First-principles data

Compound & Symmetry & System & Functional & Remark & Result \\
\hline
Mg2Si3O8 & C2/m & F at the O position (FO) & the study of a defect in HSE06 (on r2SCAN's structures) & - & EC − ED of the dopant (HSE06) 1.59 eV; defect acceptor charge transition level (CTL) relative to EV from the HSE06 hybrid functional 5.75 eV; HSE06 energy separation between the deepest defect level and the nearest band edge 1.59 eV \\
farringtonite (Mg3(PO4)2) & - & F at the O position (FO) & the study of a defect in HSE06 (on r2SCAN's structures) & - & EC − ED of the dopant (HSE06) 2.19 eV; defect acceptor charge transition level (CTL) relative to EV from the HSE06 hybrid functional 4.94 eV; HSE06 energy separation between the deepest defect level and the nearest band edge 2.19 eV \\
Y2TaO4(PO4) & I-4m2 & Zr on Y's site & the study of a defect in HSE06 (on r2SCAN's structures) & - & EC − ED of the dopant (HSE06) 0.79 eV; defect acceptor charge transition level (CTL) relative to EV from the HSE06 hybrid functional 5.74 eV; HSE06 energy separation between the deepest defect level and the nearest band edge 0.79 eV \\
Ti3GeO8 & P-4m2 & Nb at the Ti position (NbTi) & a hydrogen-like model (on r2SCAN's band mass) & a hydrogen-like estimate & EC − ED of the dopant (HSE06) 0.01 eV; HSE06 energy separation between the deepest defect level and the nearest band edge 0.01 eV \\
scandium vanadium oxide ScV7O19 & R-3 & Mo at the vanadium position (Mo_{V}) & the study of a defect in HSE06 (on r2SCAN+rVV10's structures) & - & EC − ED of the dopant (HSE06) 1.29 eV; HSE06 energy separation between the deepest defect level and the nearest band edge 1.29 eV \\
Ti4V4Re2O25 & P-1 & F on O's site & the study of a defect in HSE06 (with r2SCAN+rVV10's lattice and size correction) & - & EC − ED of the dopant (HSE06) 1.01 eV; HSE06 energy separation between the deepest defect level and the nearest band edge 1.01 eV \\